With HSE06 on r2SCAN geometries, we obtain for an O atom (bonded to 2 In and 1 Zn; 2.92 Å from the defect) at an O vacancy holding two H (charge 0; as two H on metals; the missing O was bonded to 1 In, 1 Ga and 1 Zn; nearest metals Ga at 1.7 Å, Zn at 2.1 Å, In at 2.2 Å, Zn at 3.4 Å and Ga at 3.5 Å) in a-In–Ga–Zn–O with cation ratio In:Ga:Zn = 2:1:2 (remark: such values missed their lab check; a learned potential made the glass) a quadrupole coupling C_Q of ¹⁷O of 5.94 MHz. With HSE06 on r2SCAN geometries, we obtain for an O atom (bonded to 1 In and 3 Zn; 3.37 Å from the defect) at an O vacancy holding one H (charge +1; as H on metal; the missing O was bonded to 1 In and 3 Zn; nearest metals Zn at 1.8 Å, In at 2.1 Å, Zn at 2.5 Å, Zn at 2.6 Å and Zn at 2.9 Å) in amorphous indium zinc oxide with an atomic In:Zn ratio of 1:3 (remark: such values missed their lab check; a learned potential made the glass) a quadrupole coupling C_Q of ¹⁷O of 4.48 MHz. Calculations on an O atom (bonded to 2 In, 1 Ga and 1 Zn; 3.82 Å from the defect) at interstitial H (charge -1; as a hydroxyl; nearest metals Ga at 2.3 Å, Ga at 2.4 Å, In at 2.7 Å, In at 2.8 Å and In at 3.0 Å) in amorphous In-Ga-Zn oxide (In:Ga:Zn = 2:3:1) with LAK on r2SCAN geometries (remark: such values missed their lab check; a learned potential made the glass; metals trap two of the electrons, and in HSE06 such forms are almost never as stable as charge +1; includes a lasting rearrangement of the glass) yield a quadrupole coupling C_Q of ¹⁷O of -3.64 MHz. With LAK on r2SCAN geometries, we obtain for an O atom (bonded to 1 In and 2 Ga; 3.32 Å from the defect) at an O vacancy (charge 0; the missing O was bonded to 1 In and 2 Ga; nearest metals In at 1.5 Å, Ga at 1.8 Å, Ga at 2.5 Å, Ga at 3.0 Å and Ga at 3.6 Å) in amorphous indium gallium oxide with an atomic In:Ga ratio of 1:1 (remark: such values missed their lab check; a learned potential made the glass) a quadrupole coupling C_Q of ¹⁷O of 4.55 MHz. With r²SCAN, we obtain for an O atom (bonded to 3 In; 3.15 Å from the defect) at interstitial H (charge -1; as a hydroxyl; nearest metals In at 2.6 Å, In at 2.7 Å, In at 2.8 Å, In at 2.8 Å and In at 2.9 Å) in In2O3 in the amorphous phase (remark: such values missed their lab check; a learned potential made the glass; metals trap two of the electrons, and in HSE06 such forms are almost never as stable as charge +1; includes a lasting rearrangement of the glass; the sign means little, as η is near 1) a quadrupole coupling C_Q of ¹⁷O of -3.91 MHz and a field-gradient asymmetry η of 0.90. Calculations on an O atom (bonded to 1 In and 2 Ga; 2.74 Å from the defect) at interstitial H (charge -1; as H on metal; nearest metals Ga at 1.7 Å, In at 1.9 Å, In at 2.4 Å, Ga at 2.9 Å and Ga at 3.4 Å) in amorphous indium gallium oxide with an atomic In:Ga ratio of 1:2 with HSE06 on r2SCAN geometries (remark: such values missed their lab check; a learned potential made the glass; usually not the lowest form at this charge) yield a quadrupole coupling C_Q of ¹⁷O of 5.62 MHz. Calculations on an O atom (bonded to 1 Ga and 2 Zn; 3.13 Å from the defect) at an O vacancy (charge +2; the missing O was bonded to 1 Ga and 2 Zn; nearest metals Zn at 1.7 Å, Ga at 2.6 Å, Zn at 3.1 Å, Zn at 3.2 Å and Ga at 3.3 Å) in amorphous Ga-Zn oxide (Ga:Zn = 1:2) with HSE06 on r2SCAN geometries (remark: such values missed their lab check; a learned potential made the glass) yield a quadrupole coupling C_Q of ¹⁷O of 5.13 MHz. With HSE06 on r2SCAN geometries, we obtain for an O atom (bonded to 1 In and 2 Ga at 1.84 to 2.04 Å) in amorphous indium gallium oxide with an atomic In:Ga ratio of 2:1 (defect-free, quenched sample 6) (remark: such values missed their lab check; a learned potential made the glass) a quadrupole coupling C_Q of ¹⁷O of 5.62 MHz. Calculations on an O atom (bonded to 4 In at 2.13 to 2.23 Å) in amorphous indium zinc oxide with an atomic In:Zn ratio of 5:1 (defect-free, quenched sample 7) with r²SCAN (remark: such values missed their lab check; a learned potential made the glass; the sign means little, as η is near 1) yield a quadrupole coupling C_Q of ¹⁷O of 2.23 MHz and a field-gradient asymmetry η of 0.92. Calculations on an O atom (bonded to 1 Ga and 3 Zn; 3.87 Å from the defect) at an O vacancy holding one H (charge -1; as H on metal; the missing O was bonded to 2 Ga and 2 Zn; nearest metals Ga at 1.1 Å, Ga at 1.7 Å, Zn at 2.3 Å, Zn at 2.4 Å and Zn at 3.5 Å) in amorphous gallium zinc oxide with an atomic Ga:Zn ratio of 1:1 with HSE06 on r2SCAN geometries (remark: such values missed their lab check; a learned potential made the glass; metals trap two of the electrons) yield a quadrupole coupling C_Q of ¹⁷O of -3.29 MHz. With LAK on r2SCAN geometries, we obtain for an O atom (bonded to 2 In and 2 Zn; 3.73 Å from the defect) at an O vacancy (charge +2; the missing O was bonded to 1 In and 3 Zn; nearest metals Zn at 2.3 Å, In at 2.4 Å, Zn at 2.8 Å, Zn at 2.9 Å and Zn at 3.0 Å) in amorphous In-Zn oxide (In:Zn = 1:2) (remark: such values missed their lab check; a learned potential made the glass) a quadrupole coupling C_Q of ¹⁷O of 2.45 MHz. Calculations on an O atom (bonded to 3 In; 2.79 Å from the defect) at an O vacancy holding one H (charge -1; as H on metal; the missing O was bonded to 2 In, 1 Ga and 1 Zn; nearest metals Zn at 2.0 Å, Ga at 2.1 Å, In at 2.3 Å, In at 2.5 Å and In at 3.2 Å) in amorphous In-Ga-Zn oxide (In:Ga:Zn = 3:1:1) with r²SCAN (remark: such values missed their lab check; a learned potential made the glass; it may ionize in a larger cell; metals trap two of the electrons, and in HSE06 such forms are almost never as stable as charge +1) yield a quadrupole coupling C_Q of ¹⁷O of 5.56 MHz and a field-gradient asymmetry η of 0.66.